At the HSE06 level, CrB-type VB shows a near-Fermi-level density of states (DOS, window half-width ≈ 0.2 eV) of 0.201 states/eV per atom and a Fermi-surface average of v_F of 4.989 10⁵ m/s.
At the LDA level, Fe2Ni in Cmcm shows a near-Fermi-level density of states (DOS, window half-width ≈ 0.2 eV) of 1.218 states/eV per atom, a spin polarisation of the electronic states near the Fermi level of 13.11 %, a maximum local spin moment of 2.076 μB, a magnetocrystalline anisotropy energy (MAE, easy axis positive) of 0.030 meV atom⁻¹, a volumetric magnetocrystalline anisotropy K_mc (positive for easy axis, negative for easy plane) of 0.461 MJ/m³ and a μ_orb of the most magnetic element of 0.043 μB.
According to PBEsol+SOC, NiAgPd2Al2 in P3m1 has a near-Fermi-level density of states (DOS, window half-width ≈ 0.2 eV) of 0.430 states/eV per atom.
According to LDA, MnPd2Ni in P4/mmm (remark: not the ground state) has a near-Fermi-level density of states (DOS, window half-width ≈ 0.2 eV) of 1.434 states/eV per atom, a Fermi-surface average of v_F of 2.530 10⁵ m/s, a spin polarisation of the electronic states near the Fermi level of -10.72 %, an arithmetic mean of the Voigt and Reuss shear moduli of 58.90 GPa, a Young's modulus E in the Hill approximation of 158.6 GPa and a single-crystal elastic constant C11 of 252.2 GPa.
According to PBEsol, Ni5Cu in P-6m2 has a near-Fermi-level density of states (DOS, window half-width ≈ 0.2 eV) of 1.681 states/eV per atom, a spin polarisation of the electronic states near the Fermi level of -77.83 %, an arithmetic mean of the Voigt and Reuss shear moduli of 85.25 GPa, a Young's modulus E in the Hill approximation of 226.1 GPa, a single-crystal elastic constant C11 of 355.3 GPa and a single-crystal elastic constant C12 of 165.8 GPa.
At the OFR2 level, Nb5W4 in I4/mmm shows a near-Fermi-level density of states (DOS, window half-width ≈ 0.2 eV) of 0.773 states/eV per atom.
According to WC, RuAu7 in Fm-3m has a near-Fermi-level density of states (DOS, window half-width ≈ 0.2 eV) of 0.914 states/eV per atom.
According to PBEsol, Sr2FeMoO6 in I4/m has a near-Fermi-level density of states (DOS, window half-width ≈ 0.2 eV) of 0.183 states/eV per atom, a spin polarisation of the electronic states near the Fermi level of -99.68 % and a maximum local spin moment of 3.687 μB.
At the PBEsol level, PtCo3Al in Imm2 shows a near-Fermi-level density of states (DOS, window half-width ≈ 0.2 eV) of 0.876 states/eV per atom, a spin polarisation of the electronic states near the Fermi level of -54.02 %, an arithmetic mean of the Voigt and Reuss shear moduli of 85.43 GPa, a Young's modulus E in the Hill approximation of 226.1 GPa, a maximum local spin moment of 1.678 μB and a Hill-averaged Poisson ratio of 0.323.
According to HISS, Nb2Ga in I4/mmm has a near-Fermi-level density of states (DOS, window half-width ≈ 0.2 eV) of 0.637 states/eV per atom and a Fermi-surface average of v_F of 3.443 10⁵ m/s.
According to r2SCAN, a two-dimensional crystal of Ta2MoS6 has a near-Fermi-level density of states (DOS, window half-width ≈ 0.2 eV) of 0.587 states/eV per atom.
At the GFN1-xTB (tight binding) level, NbPt2S4Se2 in C2/m (at 4.5 GPa) shows a near-Fermi-level density of states (DOS, window half-width ≈ 0.2 eV) of 0.739 states/eV per atom.
At the PBEsol+SOC level, Co6BSiGe in P-6 (treated as non-magnetic) shows a near-Fermi-level density of states (DOS, window half-width ≈ 0.2 eV) of 1.602 states/eV per atom and an E − E(FM start) of 32.88 meV per Co atom.
At the rMS-RPBEl level, Ga2AlN2P in P3m1 (pressurized to 5 GPa) shows a near-Fermi-level density of states (DOS, window half-width ≈ 0.2 eV) of 0.081 states/eV per atom.
According to LDA, ZrTaRu2 in P4/mmm has a near-Fermi-level density of states (DOS, window half-width ≈ 0.2 eV) of 0.820 states/eV per atom and a Fermi-surface average of v_F of 3.421 10⁵ m/s.
According to rSCAN, TaW5Mo4 in P4/mmm ((001) plane strained biaxially by +3%) (remark: doubtful) has a near-Fermi-level density of states (DOS, window half-width ≈ 0.2 eV) of 0.499 states/eV per atom.
At the r²SCAN+rVV10 level, MnSnS3 in P21/m (spins ferromagnetic) shows a near-Fermi-level density of states (DOS, window half-width ≈ 0.2 eV) of 0.264 states/eV per atom, a spin polarisation of the electronic states near the Fermi level of -21.29 % and a maximum local spin moment of 4.131 μB.
According to rev-vdW-DF2, B2 LuZn in Pm-3m (-1.6% biaxial strain in the (001) plane) has a near-Fermi-level density of states (DOS, window half-width ≈ 0.2 eV) of 0.880 states/eV per atom, a Fermi-surface average of v_F of 3.794 10⁵ m/s, an energy relative to the unstrained structure of 3.400 meV atom⁻¹ and a mean in-plane stress (negative in compression) of -1.393 GPa.
According to PBEsol, Co7In in Fm-3m (pressurized to 5 GPa) has a near-Fermi-level density of states (DOS, window half-width ≈ 0.2 eV) of 1.518 states/eV per atom, a spin polarisation of the electronic states near the Fermi level of -74.22 % and a maximum local spin moment of 1.584 μB.
According to PBEsol, LaPt2P in Cmmm has a near-Fermi-level density of states (DOS, window half-width ≈ 0.2 eV) of 0.621 states/eV per atom.
At the r2SCAN level, Hg2Zn2STe3 in Pmmm shows a near-Fermi-level density of states (DOS, window half-width ≈ 0.2 eV) of 0.329 states/eV per atom.
At the LDA level, TiTe2 in P63/mmc shows a near-Fermi-level density of states (DOS, window half-width ≈ 0.2 eV) of 0.559 states/eV per atom.
According to PBEsol, IrPtGe2Si2 in R-3m (-1.2% biaxial strain in the (0001) plane) has a near-Fermi-level density of states (DOS, window half-width ≈ 0.2 eV) of 0.215 states/eV per atom and a mean in-plane stress (negative in compression) of -2.632 GPa.
According to PBEsol+SOC, Y2PdMn3Sn4 in P-4m2 has a near-Fermi-level density of states (DOS, window half-width ≈ 0.2 eV) of 0.868 states/eV per atom, a maximum local spin moment of 3.683 μB and a magnitude of the largest atomic orbital magnetic moment of 0.036 μB.
At the HSE06 level, Au2Ag6Bi in Immm (pressurized to 6 GPa) (remark: doubtful: the k-mesh, or the interpolation on it, may be too coarse) shows a near-Fermi-level density of states (DOS, window half-width ≈ 0.2 eV) of 0.201 states/eV per atom.
According to r2SCAN, A15 Mo3Si (uniaxial strain ∥ [001]: -3%) (remark: doubtful) has a near-Fermi-level density of states (DOS, window half-width ≈ 0.2 eV) of 0.466 states/eV per atom.
According to r²SCAN+rVV10, Co3CuIn4 in P3m1 (remark: doubtful) has a near-Fermi-level density of states (DOS, window half-width ≈ 0.2 eV) of 0.708 states/eV per atom and a spin polarisation of the electronic states near the Fermi level of -57.05 %.
At the PBEsol level, Sr2Pt4AgSb3 in P-4m2 (-4.5% uniaxial strain along [001], other dimensions held) (remark: doubtful) shows a near-Fermi-level density of states (DOS, window half-width ≈ 0.2 eV) of 0.365 states/eV per atom.
According to r2SCAN, YScAu2Cd2 in P4/mmm (+3% (110) biaxial strain, out-of-plane dimension fixed) has a near-Fermi-level density of states (DOS, window half-width ≈ 0.2 eV) of 0.471 states/eV per atom, an energy relative to the unstrained structure of 21.86 meV atom⁻¹ and a mean in-plane stress (negative in compression) of 5.354 GPa.
At the PBEsol+SOC level, Co3FeAl4 in P4/mmm shows a near-Fermi-level density of states (DOS, window half-width ≈ 0.2 eV) of 0.520 states/eV per atom, a maximum local spin moment of 0.339 μB and a magnitude of the largest atomic orbital magnetic moment of 0.016 μB.
At the N12 level, PbSn2ZnSe4 in P2/m shows a near-Fermi-level density of states (DOS, window half-width ≈ 0.2 eV) of 0.087 states/eV per atom.
According to LAK, WC-type ZrTe has a near-Fermi-level density of states (DOS, window half-width ≈ 0.2 eV) of 0.136 states/eV per atom.